Within r²SCAN, Sm3Mg2In [P-3m1] is found to have an energy of formation of -0.3 eV per atom.
Within r²SCAN, IrLiO8Pr4 [Cmmm, #65] is found to have an energy of formation of -2.9 eV per atom.
Within r²SCAN, beta-SV3 is found to have an energy of formation of -0.6 eV per atom.
Within r2SCAN+U, CaO4V2 [P21/c, #14] is found to have an energy of formation of -2.8 eV per atom.
Within r2SCAN+rVV10, AgAl3As2Te2 [C2] is found to have an energy of formation of -0.4 eV per atom.
Al2NbTi3 [P-3m1, #164] was studied in r²SCAN, where its energy of formation equals -0.4 eV per atom.
Measurements on PtS (cooperite, P42/mmc) find a formation enthalpy of -81.6 kJ/mol. PtS [P42/m, #84] was studied in r²SCAN, where its energy of formation equals -0.5 eV per atom.
Within r2SCAN+rVV10, BaMnSe2 [Pnma, #62] is found to have an energy of formation of -1.7 eV per atom.